At the DFT-r2SCAN level, Cu substituting for Co at the coincidence interface of B20 CoSi(001) with O-terminated α-quartz SiO2(0001) (substituting on the most open Co site, one solute atom per 1.54 nm², matched at 8:7 surface cells, rotated by 0°, SiO2 strained by 2.9% and 1.8%) (remark: not checked against measurements; an idealized interface, with no sites tried inside the SiO2; the partner has distorted; r2SCAN probably overstates its magnetism; the host has moments that may be an artifact; the interface was relaxed in a higher electronic state) shows a segregation energy relative to a substitutional site in bulk CoSi (negative = favorable segregation) of -1.17 eV.